β-Si3N4(0001) (NH2: 6.0 nm⁻², NH: 6.0 nm⁻²), band of the antisymmetric N-H stretch of hydrogen-bonded NH2 bonded to Hf and Si (one mode per cell) at the reacting site after the step N-H* + HfCl4 → N-HfCl3* + HCl, 1.5 nm² cell by r2SCAN+rVV10 (remark: such values missed their lab check in r2SCAN+rVV10; the product may have lower forms) → band position (harmonic approximation) 3467 1/cm, harmonic wavenumber after deuteration (H → D) 2549 1/cm
Si(111), with one OH on each top Si atom, band of the torsion of OH bonded to Si (the higher in wavenumber of 2 such; one mode per cell) at the reacting site after the step O-H* + MoO2Cl2 → O-MoO2Cl* + HCl, 1.2 nm² cell by rev-vdW-DF2 (remark: an idealized termination; the product may have lower forms) → band position (harmonic approximation) 517 1/cm
hydroxylated monoclinic HfO2(-111), with 2.3 terminal OH and 2.3 bridging OH per nm², band of the O-H stretch of hydrogen-bonded OH bonded to two Hf (the highest in wavenumber of 3 such; one mode per cell) at the reacting site after the step O-H* + TaCl5 → O-TaCl4* + HCl, 1.3 nm² cell by r2SCAN+rVV10 (remark: such values missed their lab check in r2SCAN+rVV10; the product may have lower forms) → band position (harmonic approximation) 3390 1/cm, harmonic wavenumber after deuteration (H → D) 2470 1/cm
α-cristobalite SiO2(101) with 4.9 single silanols per nm², band of the C-C stretch of CH bonded to two C and Hf (the lower in wavenumber of 2 such; 2 modes per cell) at the reacting site after the step O-H* + HfCp2Me2 → O-Hf(C5H5)2Me* + CH4, 1.6 nm² cell by DFT (PBEsol) (remark: such values missed their lab check in r2SCAN+rVV10; the product may have lower forms) → intensity-weighted band center in the harmonic approximation 1139 1/cm
amorphous InGaZnO4 surface with 6.9 OH groups per nm², band of the O-H stretch of hydrogen-bonded OH bonded to Ga and In (one mode per cell) at the reacting site before the step O-MoO2Cl* + H2O → O-MoO2(OH)* + HCl (earlier: MoO2Cl2 binds at O-H and loses Cl as HCl), 1.2 nm² cell by rev-vdW-DF2 (remark: such values missed their lab check in r2SCAN+rVV10; one small patch, and a learned potential made the glass) → band position (harmonic approximation) 3228 1/cm
hydroxyl-covered (0001) face of alpha-Al2O3 with 15.3 bridged OH groups/nm², band of the bend of OH bonded to two Al (the higher in wavenumber of 2 such; 2 modes per cell) at the reacting site after the step O-H* + HfBr4 → O-HfBr3* + HBr, 1.4 nm² cell by rev-vdW-DF2 (remark: such values missed their lab check in r2SCAN+rVV10; the product may have lower forms) → intensity-weighted band center in the harmonic approximation 924 1/cm
4H-silicon carbide, silicon-vacancy pair (Si(C)–V(C)), 4H polytype, charge +1, C1 symmetry, local vibrational mode: the 2nd highest of 2, in a phonon gap by PBEsol at r2SCAN's lattice (remark: its lab check passed, but had no case like this) → harmonic wavenumber ν̃ 626 1/cm